## product complex of the gas-phase reaction Hf(CH3O)(MeCp)2(CH3) + Si(NH2)4 → Hf(CH3O)(MeCp)(CH3)(NH2) + Si(NH2)3(cyclo[C(CH3)CHCHCHCH]), singlet; second reactant: a molecular model of an amino group; surface modeled: silicon nitride
PBE0-D3(BJ)//ωB97X-D3(BJ) results
remark: not checked against measurements
enthalpy relative to the separated reactants at 298 K: 50.1 kJ/mol

## product complex of the vapor-phase ligand redistribution NbHCl₄ + AlH₃ → NbH₂Cl₃ + AlH₂Cl, S = 0
ωB97M-V//ωB97X-D3(BJ) results
remark: not checked against measurements
enthalpy relative to the separated reactants at 298 K: -160.0 kJ/mol

## the reactant complex of the gas-phase abstraction Cu(hfac)(cod) + OH → Cu(cyclo[CH2CH2CHCHCH2CHCHCH])(hfac) + H2O, doublet; cod: 1,5-cyclooctadiene, hfac: hexafluoroacetylacetonate
PW6B95-D3(BJ)//ωB97X-D3(BJ) results
remark: not checked against measurements
enthalpy relative to the separated reactants at 298 K: -143.1 kJ/mol

## product complex of the gas-phase ligand exchange V(N(CH3)2)4 + SiH2Cl2 → V(N(CH3)2)3Cl + SiH2ClN(CH3)2, calculated as a doublet
ωB97M-V//ωB97X-D3(BJ) results
remark: not checked against measurements
enthalpy relative to the separated reactants at 298 K: -82.1 kJ/mol

## the reactant complex of the gas-phase ligand exchange SiH(N(CH3)2)3 + AlCl3 → SiHCl(N(CH3)2)2 + Al(N(CH3)2)Cl2, singlet
PW6B95-D3(BJ)//ωB97X-D3(BJ) results
remark: not checked against measurements
enthalpy relative to the separated reactants at 298 K: -156.4 kJ/mol

## an intermediate of the gas-phase ligand exchange Pt(CH3)3Cp + Zn(C2H5)2 → Pt(C2H5)(CH3)2Cp + Zn(C2H5)(CH3), singlet, with both the old and the new bonds
PW6B95-D3(BJ)//ωB97X-D3(BJ) results
remark: not checked against measurements
enthalpy relative to the separated reactants at 298 K: 79.5 kJ/mol

## initial complex formed between WO(OH)₂Cl₂ and H₂O in the gas phase before protolytic cleavage to WO(OH)₃Cl and HCl, S = 0
PBE0-D3(BJ)//ωB97X-D3(BJ) results
remark: not checked against measurements
enthalpy relative to the separated reactants at 298 K: -47.1 kJ/mol

## pre-abstraction complex for SnCl₄ + SiCl₃ → SnCl₃ + SiCl₄ (gas phase), calculated as a doublet
ωB97M-V//ωB97X-D3(BJ) results
remark: not checked against measurements
enthalpy relative to the separated reactants at 298 K: -10.5 kJ/mol